DFT results

According to r2SCAN with HSE06 band edges, a TaTi gate on HfO2 (remark: a learned potential made the glass; doubtful) has an E_F − E_v at the interface of 4.13 eV. According to r2SCAN+rVV10, a tetragonal KAgO(110)/hexagonal MoTe2(0001) stack has an ideal work of separation of 0.318 J/m^2, a d_min (film–substrate) of 3.48 Å and an interface dipole of -0.853 eV. At the r²SCAN level, ditantalum boride (Ta2B) (I4/mcm) shows a work of adhesion to MgO(001) (r2SCAN) of 1.14 J/m^2. At the r2SCAN+rVV10 level, a tetragonal HfO2(001)/cubic ZnGa2O4(100) stack shows a d_min (film–substrate) of 1.81 Å. At the r2SCAN+rVV10 with HSE06 band edges level, F-43m AlSb(110) on I-42d CuGaSe2(101) shows a valence band discontinuity ΔE_v (positive if higher in AlSb) of 0.462 eV and a conduction band discontinuity ΔE_c (positive if higher in AlSb) of 0.653 eV. At the r2SCAN+rVV10 with HSE06 band edges level, P4/nmm SnO(001) on Fd-3m Si(100), fit 2 shows a valence band discontinuity ΔE_v (positive if higher in SnO) of 0.256 eV and a conduction band discontinuity ΔE_c (positive if higher in SnO) of -0.618 eV. According to r2SCAN+rVV10, a tetragonal TaO2(100)/cubic BN(110) stack has a d_min (film–substrate) of 1.48 Å and an interface dipole of -1.06 eV. At the r²SCAN level, VCo4Ga3 (I4/mmm) shows a cell volume per atom of 11.7 Å^3/atom. According to a dielectric-dependent hybrid + SOC, SrSnO3/K0.5Ag0.5Ta0.75Sb0.25O3, (001) orientation, at the in-plane lattice constant of K0.5Ag0.5Ta0.75Sb0.25O3 (remark: this method failed a lab check: barrier for electrons) has a conduction band discontinuity ΔE_c (positive if higher in K0.5Ag0.5Ta0.75Sb0.25O3) of -0.0639 eV. At the r2SCAN+rVV10 level, an orthorhombic YGe(111)/cubic Si(110) stack (remark: this method failed a lab check: work of separation) shows an ideal work of separation of 2.24 J/m^2. According to r2SCAN+rVV10 with HSE06 band edges, hexagonal NbSi2(0001) on top of cubic Rb2PtCl6(111) (remark: this method failed a lab check: a barrier's change between two metals on one substrate) has an E_c − E_F at the interface of 1.32 eV and an E_F − E_v at the interface of 1.70 eV. According to r2SCAN+rVV10 with HSE06 band edges, a film of cubic Rb2O(110) on monoclinic Ga2Se3(010) has a valence band discontinuity ΔE_v (positive if higher in Rb2O) of 1.03 eV and a conduction band discontinuity ΔE_c (positive if higher in Rb2O) of 1.72 eV. According to HSE06 with r2SCAN's spin-orbit shift, 1L-SrFI/1L-MoO3 (remark: unreliable, as it has next to no gap) has a calculated band gap of MoO3 of 3.04 eV and a calculated band gap of SrFI of 5.42 eV. According to r2SCAN+rVV10 with HSE06 band edges, a film of cubic BAs(110) on cubic SrTiO3(110) has a valence band discontinuity ΔE_v (positive if higher in BAs) of 2.68 eV and a conduction band discontinuity ΔE_c (positive if higher in BAs) of 1.10 eV. According to r2SCAN+rVV10 with HSE06 band edges, R32 Ni3S2(10-11) on P-3m1 MgAl2C2(0001) (remark: this method failed a lab check: a barrier's change between two metals on one substrate) has an E_c − E_F at the interface of 2.08 eV and an E_F − E_v at the interface of 0.450 eV. At the r²SCAN level, Sc2MgGa2 (P4/mbm) shows a work of adhesion to GaN(10−10) (r2SCAN) of 2.18 J/m^2 and a r2SCAN wetting ratio W_a/W_c on GaN(10−10) substrates of 0.75. According to r2SCAN+rVV10 with HSE06 band edges, a film of hexagonal BeO(10-10) on trigonal SrGeTeO6(11-20) has a valence band discontinuity ΔE_v (positive if higher in BeO) of 1.17 eV and a conduction band discontinuity ΔE_c (positive if higher in BeO) of 5.52 eV. According to r²SCAN, Cd2Ge2As3N (C2) has a density of 5.85 g/cm³, a formation energy ΔE_cp relative to the most competing phases of 115 meV atom⁻¹, a cohesive energy of 2.96 eV per atom and a density of states at the Fermi level of 0.00 per eV per atom. According to r2SCAN+rVV10, a hexagonal Hf(0001)/trigonal La2O2S(0001) stack, coincidence cell 2 has a d_min (film–substrate) of 2.10 Å and an interface dipole of 2.58 eV. According to r2SCAN+rVV10 with HSE06 band edges, hexagonal Mg(0001) on top of C-type Gd2O3(110) (remark: this method failed a lab check: a barrier's change between two metals on one substrate; 4f levels left out) has an E_c − E_F at the interface of 0.983 eV and an E_F − E_v at the interface of 4.41 eV. At the r2SCAN+rVV10 with HSE06 band edges level, a film of monoclinic As2Te3(001) on cubic Na2S(110) shows a valence band discontinuity ΔE_v (positive if higher in As2Te3) of 1.41 eV and a conduction band discontinuity ΔE_c (positive if higher in As2Te3) of -1.51 eV. According to r2SCAN with HSE06 band edges, a Sb contact to GaP(100) (remark: this method failed a lab check: a barrier's change between two contacts on one III–V crystal; this method failed a lab check: a barrier's change between two nitrides or other such compounds on Si or Ge) has an E_c − E_F at the interface of 1.35 eV and an E_F − E_v at the interface of 0.887 eV. According to r2SCAN+rVV10, Fm-3m CoSi2(110) on P63mc MgTe(11-20) has a d_min (film–substrate) of 2.54 Å and an interface dipole of 0.346 eV. According to r2SCAN+rVV10 with HSE06 band edges, 1L-ZrSeS/1L-MoxW1−xS2 (x = 0.5) has a conduction band discontinuity ΔE_c (positive if higher in ZrSeS) of -0.823 eV. According to r2SCAN+rVV10, an orthorhombic Cr3C2(001)/β-SiB3(100) stack has a d_min (film–substrate) of 1.64 Å and an interface dipole of -0.620 eV. According to HSE06 + SOC, Ge/Si1−xGex (x = 0.90625), (001) orientation, at the in-plane lattice constant of Ge has a conduction band discontinuity ΔE_c (positive if higher in Si0.09375Ge0.90625) of 0.000381 eV, a valence band discontinuity ΔE_v (positive if higher in Ge) of 0.0604 eV, a calculated band gap of Ge of 0.716 eV and a calculated band gap of Si0.09375Ge0.90625 of 0.776 eV. According to r2SCAN+rVV10 with HSE06 band edges, a film of cubic SrSe(100) on antiperovskite Na3OCl(100), coincidence cell 2 has a valence band discontinuity ΔE_v (positive if higher in SrSe) of 1.28 eV and a conduction band discontinuity ΔE_c (positive if higher in SrSe) of 0.558 eV. According to r2SCAN+rVV10, P-3m1 TiS2(0001) on I41/amd ScVO4(100) has an ideal work of separation of 0.320 J/m^2, a d_min (film–substrate) of 2.92 Å and an interface dipole of -0.160 eV. According to r2SCAN+rVV10, a monoclinic VS4(010)/rock-salt MgO(100) stack has an ideal work of separation of 0.300 J/m^2, a d_min (film–substrate) of 2.68 Å and an interface dipole of 0.119 eV. According to r2SCAN+rVV10, a hexagonal Hf(0001)/palmierite-type Ba3V2O8(01-15) stack, coincidence cell 3 has a d_min (film–substrate) of 2.06 Å and an interface dipole of 1.73 eV. At the r2SCAN+rVV10 with HSE06 band edges level, Im-3m K(100) on I41/a SrMoO4(001) (remark: this method failed a lab check: a barrier's change between two metals on one substrate) shows an E_c − E_F at the interface of 0.358 eV and an E_F − E_v at the interface of 4.82 eV. According to r2SCAN+rVV10, a perovskite GdScO3(100)/cubic BP(110) stack has an ideal work of separation of 1.80 J/m^2, a d_min (film–substrate) of 1.46 Å and an interface dipole of -2.10 eV.